Within ωB97X-D3(BJ), the transition state for the gas-phase ligand-exchange reaction SiBr₄ + Al(CH₃)₂Cl → SiBr₃Cl + Al(CH₃)₂Br (singlet path) is found to have a Al-Br distance (forming bond) of 2.44 Å and a Al-Br Mayer bond order (forming bond) of 0.62. the transition state for the gas-phase ligand-exchange reaction MoO₂Br₂ + AlH₃ → MoH(O)₂Br + AlH₂Br (singlet path) was studied in ωB97X-D3(BJ), where its Al-Br distance (forming bond) equals 3.27 Å and its Al-Br Mayer bond order (forming bond) equals 0.10. Within ωB97X-D3(BJ), the exchange reaction NbBr₅(g) + AlI₃(g) → NbBr₄I(g) + AlBrI₂(g) is found to have a Al-Br distance (new bond in the second product) of 2.23 Å, a Al-Br Mayer bond order (new bond in the second product) of 1.26 and a Hirshfeld charge on the Al in the second product of 0.38 e. Within PBE0-D3(BJ), gaseous AlBr3 is found to have a Al-Br distance (centre to ligand) of 2.225 Å, an intrinsic atomic orbital charge on the central Al of 0.82 e and a Bader charge on the central Al of 2.31 e. a ligand-exchange intermediate for TiBr₄(g) + AlCl₃(g) → TiBr₃Cl(g) + AlBrCl₂(g) (singlet, with both the old and the new bonds) was studied in ωB97X-D3(BJ), where its Al-Br distance (bond that the reaction forms) equals 2.38 Å and its Al-Br Mayer bond order (bond that the reaction forms) equals 0.71. a ligand-exchange intermediate for NbBr₅(g) + AlCl₃(g) → NbBr₄Cl(g) + AlBrCl₂(g) (singlet, with both the old and the new bonds) was studied in ωB97X-D3(BJ), where its Al-Br distance (bond that the reaction forms) equals 2.37 Å and its Al-Br Mayer bond order (bond that the reaction forms) equals 0.71. Within ωB97X-D3(BJ), the complex of TiBr₃I with AlBrI₂ formed when TiBr₄ and AlI₃ exchange ligands in the gas phase (singlet) is found to have a Al-Br distance (bond that the reaction forms) of 2.37 Å and a Al-Br Mayer bond order (bond that the reaction forms) of 0.74. the reactant adduct in the vapor-phase ligand-exchange step BBr₃ + AlCl₃ → BBr₂Cl + AlBrCl₂ (singlet) was studied in ωB97X-D3(BJ), where its Al-Br distance (bond that the reaction forms) equals 2.61 Å and its Al-Br Mayer bond order (bond that the reaction forms) equals 0.43.